First-principles data

formula	symmetry	case	theory	computed energy gap between occupied and unoccupied states [eV]
Sb4Se3Te3	P1	P substituting for Te (site 3 of 3), 1 in 9	DFT-LDA	0.000